First-principles data

r2SCAN+D4 gives AgAuBi2O4 (C2/m) a hole effective mass (harmonic mean over directions) of 1.528 mₑ and an excess enthalpy over a mechanical mixture of C2/m AuBiO2 and C2/m AgBiO2 of -6.927 meV atom⁻¹. PBEsol predicts that Br4Cu2Zn (I-42m) has a hole effective mass (harmonic mean over directions) of 0.850 mₑ, a VRH shear modulus G of 11.22 GPa, an E_Hill of 29.10 GPa, an elastic stiffness coefficient c11 of 32.05 GPa and an elastic stiffness coefficient c12 of 18.26 GPa. r²SCAN predicts that AgCl2Li (I-42d) has a hole effective mass (harmonic mean over directions) of 3.343 mₑ. EV93 gives ZnCrO4 (P2/c) a hole effective mass (harmonic mean over directions) of 1.241 mₑ. PBEsol predicts that Cd3MnTe4 (P-43m) (remark: not the ground state) has a hole effective mass (harmonic mean over directions) of 0.137 mₑ, a VRH shear modulus G of 13.26 GPa, an E_Hill of 36.00 GPa, a maximum zone-centre vibrational frequency of the computational cell of 189.2 cm^-1, a largest atomic spin magnetic moment of 4.285 μB and an excess enthalpy over a mechanical mixture of F-43m CdTe and F-43m MnTe of -16.91 meV atom⁻¹. PBEsol gives MgZn5S4Te2 (Cm) (remark: doubtful) a hole effective mass (harmonic mean over directions) of 0.516 mₑ. r2SCAN-L predicts that Ba2ScFeO6 (Fm-3m) (remark: not the ground state; doubtful: the gap is so narrow that the bands may be inverted) has a hole effective mass (harmonic mean over directions) of 1.369 mₑ. PBEsol gives RbCdSbBr3Cl3 (P1) (remark: doubtful) a hole effective mass (harmonic mean over directions) of 3.730 mₑ.